Computed values

clean Ru(0001) surface, diethyl sulfide adsorbed, cell footprint 1.01 nm²
functional: r²SCAN+rVV10
minimum S(molecule)–Ru(surface) distance: 2.31 Å
net QTAIM (Bader) charge of the adsorbed species: 0.04 e